Simulation summary

We ran DFT-HSE06 on Bi$_2$Sb$_2$TeSe$_5$ (P2/m) and found that its theoretical bandgap energy is 0.71 eV.
We ran DFT-r2SCAN on the (100) surface of Cu2GeS3 (Imm2) and found that its surface energy per unit area is 0.38 J m⁻².
We ran r2SCAN+rVV10 on PbZn2O4 (P4122) and found that its volumetric mass density is 7.86 g/cm3, its decomposition energy ΔE$_d$ (compound minus competing phases) is 8 meV atom⁻¹ and its atomization energy per atom is 3.94 eV atom⁻¹.
When Ba$_8$Sr$_7$PdO$_{32}$ (P1) is calculated with DFT-r2SCAN, the net magnetic moment μ is 0.00 μ_B/atom.
When Lu$_4$Te$_5$ (P$\bar{1}$) is calculated with DFT-r2SCAN, the formation energy per atom is -1.47 eV atom⁻¹.
We ran DFT-r2SCAN on Nb$_8$Ca$_3$Sr$_5$Si$_4$O$_{28}$ (P1) and found that its formation energy per atom is -3.02 eV atom⁻¹.
When MoTaB$_3$ (Cmcm) is calculated with DFT-r2SCAN, the cell volume per atom is 9.6 Å3/atom.
We ran DFT-r2SCAN on HfPbSrGeO$_6$ (F$\bar{4}$3m) and found that its shear modulus μ is 92 GPa and its Young's modulus is 237 GPa.